Simulation summary

Q: What does r²SCAN+rVV10 give for polar orthorhombic (Pca21) Hf0.5Zr0.5O2 with Ce on 12.5% of the cation sites ((001) film at -2% biaxial strain, one quasi-random Hf14Zr14Ce4O64 cell, uniform polarization reversal through the tetragonal structure) (remark: not checked against measurements)?
A: The ferroelectric switching energy barrier is 40.6 meV per formula unit, the energy difference between the reversed and initial states at fixed dopant positions is 4.9 meV per formula unit and the spontaneous polarization P_s (half the switched charge along c) is 53.6 μC/cm².